Simulation summary

| formula | system | theory | remark | ¹⁷O NMR quadrupolar coupling parameter C_Q [MHz] |
|---|---|---|---|---|
| amorphous InGaZnO4 of low density (4.75 g/cm³) | O atom (bonded to 2 In and 1 Ga; 3.64 Å from the defect) at an O vacancy holding two H (charge +2; as one H on metal and a hydroxyl; the missing O was bonded to 1 Ga and 2 Zn; nearest metals Ga at 1.8 Å, Zn at 2.5 Å, Zn at 2.8 Å, In at 3.1 Å and Ga at 3.7 Å) | LAK on r²SCAN geometries | such values missed their lab check; a learned potential made the glass; the sign means little, as η is near 1 | -3.34 |